First-principles data

compound, space group, case, method, remark, ¹⁷⁷Hf Fermi contact hyperfine interaction [MHz], ¹⁷⁷Hf anisotropic hyperfine parameter b (A∥ = a + 2b) [MHz]
HfO2, Pca21, "Al on Hf's site next to F on O's site, charge +1, spin 1/2, on the O site with 3 Hf at a mean 2.10 Å, about C1 symmetry, nucleus: Hf with 7 O at 2.01 to 2.30 Å, 2.3 Å from the atom with the most spin", DD-PBE0 on HSE06 geometries, "a lower, rearranged state exists; the electron may be partly the host's own; the isotropic part lacks core polarization", -8.58, -0.21